Simulation summary

| Formula | Symmetry | System | Functional | E_vac − E_VBM [eV] |
|---|---|---|---|---|
| Rb2PdH4(100) surface | No. 136 | 14.5 Å thick layer | hybrid DFT (HSE06) | 5.2 |
| CuHgInTe3(010) surface | No. 8 | 6.7 Å thick layer | HISS | 5.5 |